Within transition-state theory on optB88-vdW//r²SCAN+rVV10, the reaction Ru(acac)2(CO)2 → Ru(acac)2(CO)* + CO (Ru(acac)2(CO)2 = bis(acetylacetonato)dicarbonylruthenium) at a full inhibitor layer of acetic acid (bound by AcOH + OH* → C2H3O2* + H2O; 3.4 per nm²) on non-crystalline SiO₂ with 4.1 surface OH groups per square nanometer (1.45 nm² cell, gas at 10 Pa) (remark: not checked against measurements; an unconfirmed saddle; crowded by its periodic images; one patch of a glass that a learned potential made; the separated products may be too high; the slab has a lower form; with estimated vibrations) is found to have a log10 of the net rate per site in s⁻¹ at 150 °C, ignoring competing reactions of -14.4, a log10 of the net rate per site in s⁻¹ at 250 °C, ignoring competing reactions of -11.5 and a log10 of the net rate per site in s⁻¹ at 350 °C, ignoring competing reactions of -10.2.
The reaction [C5H7O2]* + Ru(dmpd)2 → dmpd* + [C5H7O2]Ru(dmpd) (Ru(dmpd)2 = bis(2,4-dimethylpentadienyl)ruthenium) at a full inhibitor layer of acetylacetone (enol) (bound by Hacac + NH2* → C5H7O2* + NH3; 3.4 per nm²) on amorphous Si₃N₄ with surface densities of 4.3 NH₂ and 4.3 NH per nm² (1.16 nm² cell, gas at 10 Pa) was studied in transition-state theory on HSE06-D3(BJ)//r²SCAN+rVV10 (remark: not checked against measurements; from a constrained structure, not a true saddle; its edge-sharing tetrahedra may be unusually reactive; one patch of a glass that a learned potential made; the final products' energy is unknown; the slab has a lower form; with estimated vibrations), where its log10 of the net rate per site in s⁻¹ at 150 °C, ignoring competing reactions equals -91.6, its log10 of the net rate per site in s⁻¹ at 250 °C, ignoring competing reactions equals -74.5 and its log10 of the net rate per site in s⁻¹ at 350 °C, ignoring competing reactions equals -62.9.